Computed values

CuGaSe2 doped to 10^19 cm⁻³ with lithium and prepared at a growth temperature of 950 °C, a copper share of 1 and an anion share of 1 by VASP (PBEsol) (remark: a lower limit) → log₁₀ solid solubility (cm⁻³) 21.50
CuAlS2 doped to 10^20.2 cm⁻³ with zinc and prepared at a growth temperature of 950 °C, a copper share of 1 and an anion share of 1 by our DFT code (r²SCAN) → log₁₀ solid solubility (cm⁻³) 21.20, dopant supersaturation -0.262 eV